NbCrGe in P-62m, No. 189 / r²SCAN / max. atomic moment: 2.68 Bohr magnetons / magnetization: 0.59 T / absolute value of the spin polarization at EF: 69 % / ferromagnetic stabilization energy relative to the lowest competing magnetic order: 32 meV per magnetic atom
V2MoO5 in Cc, No. 9 / r2SCAN+U / max. atomic moment: 1.64 Bohr magnetons / magnetization: 0.13 T / ferromagnetic stabilization energy relative to the lowest competing magnetic order: -11.4 meV per magnetic atom
HfTiMn3SiH3 in R3m, No. 160 / PBEsol / max. atomic moment: 1.08 Bohr magnetons / magnetization: 0.00 T / absolute value of the spin polarization at EF: 0.00 % / ferromagnetic stabilization energy relative to the lowest competing magnetic order: -7 meV per magnetic atom
Mn5AgAs2 in Pmmn, No. 59 / r2SCAN+rVV10 / max. atomic moment: 4.00 Bohr magnetons / magnetization: 0.09 T / absolute value of the spin polarization at EF: 7 % / ferromagnetic stabilization energy relative to the lowest competing magnetic order: -141 meV per magnetic atom
Pt2CrTiO6 in Cmmm, No. 65 / r2SCAN+U / max. atomic moment: 2.26 Bohr magnetons / magnetization: 0.23 T / absolute value of the spin polarization at EF: 24 % / ferromagnetic stabilization energy relative to the lowest competing magnetic order: 4 meV per magnetic atom
MgMnTa2Se6 in P3, No. 143 / r2SCAN+rVV10 (remark: the magnetic order is undecided) / max. atomic moment: 4.37 Bohr magnetons / magnetization: 0.03 T / absolute value of the spin polarization at EF: 11 % / ferromagnetic stabilization energy relative to the lowest competing magnetic order: -22 meV per magnetic atom
AlV2O4 in Imma, No. 74 / r2SCAN+U (remark: the magnetic order is undecided) / max. atomic moment: 2.16 Bohr magnetons / magnetization: 0.00 T / ferromagnetic stabilization energy relative to the lowest competing magnetic order: -245 meV per magnetic atom
BiCoGaO6 in P321 / r2SCAN+U+rVV10 / max. atomic moment: 0.88 Bohr magnetons / magnetization: 0.00 T / ferromagnetic stabilization energy relative to the lowest competing magnetic order: -8 meV per magnetic atom
FrFe2Cl7 in Aea2 / r2SCAN+U / max. atomic moment: 3.87 Bohr magnetons / magnetization: 0.00 T / ferromagnetic stabilization energy relative to the lowest competing magnetic order: -24 meV per magnetic atom
CuMgV2O6 in Pca21, No. 29 / r2SCAN+U (remark: the magnetic order is undecided) / max. atomic moment: 0.80 Bohr magnetons / magnetization: 0.10 T / ferromagnetic stabilization energy relative to the lowest competing magnetic order: 1 meV per magnetic atom
Sr2CoO4 in P21/c, No. 14 / r²SCAN / max. atomic moment: 2.90 Bohr magnetons / magnetization: 0.00 T / ferromagnetic stabilization energy relative to the lowest competing magnetic order: -14 meV per magnetic atom
SnIr2O7 in P42/mmc, No. 131 / r2SCAN+rVV10 / max. atomic moment: 0.53 Bohr magnetons / magnetization: 0.00 T / absolute value of the spin polarization at EF: 0.00 % / ferromagnetic stabilization energy relative to the lowest competing magnetic order: -15 meV per magnetic atom
h-MnScO3 / r2SCAN+U / max. atomic moment: 3.24 Bohr magnetons / magnetization: 0.28 T / ferromagnetic stabilization energy relative to the lowest competing magnetic order: -61.2 meV per magnetic atom [experiment: ordered moment = 4 μB (hexagonal, for Mn, 4.2 K, approximate)]
orthorhombic silver(II) fluoride / r²SCAN / max. atomic moment: 0.48 Bohr magnetons / magnetization: 0.00 T / ferromagnetic stabilization energy relative to the lowest competing magnetic order: -52 meV per magnetic atom [experiment: ordered moment = 0.66 μB (orthorhombic, for Ag, 4.2 K)]
Sr3Co2Rh2 in Immm, No. 71 / r²SCAN / max. atomic moment: 1.88 Bohr magnetons / magnetization: 0.00 T / absolute value of the spin polarization at EF: 0.00 % / ferromagnetic stabilization energy relative to the lowest competing magnetic order: -24.1 meV per magnetic atom
NbMoMn3P5 in Pnnm / r2SCAN+rVV10 / max. atomic moment: 3.33 Bohr magnetons / magnetization: 0.00 T / absolute value of the spin polarization at EF: 0.00 % / ferromagnetic stabilization energy relative to the lowest competing magnetic order: -26 meV per magnetic atom
CrGe3 in Pmma, No. 51 / r²SCAN (remark: the magnetic order is undecided) / max. atomic moment: 2.18 Bohr magnetons / magnetization: 0.00 T / absolute value of the spin polarization at EF: 0.00 % / ferromagnetic stabilization energy relative to the lowest competing magnetic order: -5 meV per magnetic atom
Ni3TiO5 in R-3m, No. 166 / r2SCAN+U (remark: the magnetic order is undecided) / max. atomic moment: 1.69 Bohr magnetons / magnetization: 0.38 T / ferromagnetic stabilization energy relative to the lowest competing magnetic order: -50 meV per magnetic atom
Sr2CrRuO6 in R-3, No. 148 / r²SCAN / max. atomic moment: 2.16 Bohr magnetons / magnetization: 0.00 T / ferromagnetic stabilization energy relative to the lowest competing magnetic order: -282 meV per magnetic atom
Al3O5 in C2/m / r²SCAN / max. atomic moment: 0.56 Bohr magnetons / magnetization: 0.00 T / ferromagnetic stabilization energy relative to the lowest competing magnetic order: -28 meV per magnetic atom
MnTcO3 in R3c, No. 161 / r²SCAN / max. atomic moment: 4.00 Bohr magnetons / magnetization: 0.00 T / ferromagnetic stabilization energy relative to the lowest competing magnetic order: -202 meV per magnetic atom
Mn3TiN3 in Cmc21, No. 36 / r²SCAN / max. atomic moment: 3.48 Bohr magnetons / magnetization: 0.00 T / absolute value of the spin polarization at EF: 0.00 %
CuV2Se4 in Fd-3m, No. 227 / r2SCAN+rVV10 / max. atomic moment: 1.65 Bohr magnetons / magnetization: 0.26 T / absolute value of the spin polarization at EF: 81 % / ferromagnetic stabilization energy relative to the lowest competing magnetic order: 24 meV per magnetic atom
Zr2Nb2Mn3 in P6/mmm / r²SCAN / max. atomic moment: 3.33 Bohr magnetons / magnetization: 0.24 T / absolute value of the spin polarization at EF: 0.00 % / ferromagnetic stabilization energy relative to the lowest competing magnetic order: -153 meV per magnetic atom